Computed values

We ran DFT (r2SCAN) on the recoil ejection of Cl from the surface of Si(111), with one Cl on each top Si atom (kick 50° from the outward normal at a random open azimuth to the Cl atom, which has 1 Cl-Si bond to the surface and is outermost, 1.15 nm² cell at 0 K) and found that its length of the Cl-Si bond anchoring it to the surface prior to recoil is 2.06 Å and its net Bader charge of the kicked chlorine atom prior to recoil is -0.72 e.